## GaNiLi2 [F-43m]
DFT (PBEsol) results
phonon-limited resistivity at 300 K along the best direction: 7.86 μΩ cm
ratio of the highest to the lowest resistivity by direction: 1.00
phonon-limited resistivity at 77 K by Ziman's formula: 1.12 μΩ cm
rise of the phonon-limited resistivity with temperature at 300 K: 0.38 % per K
Drude lifetime of the electrons at 300 K: 13.3 fs
plasma energy in PBEsol: 6.85 eV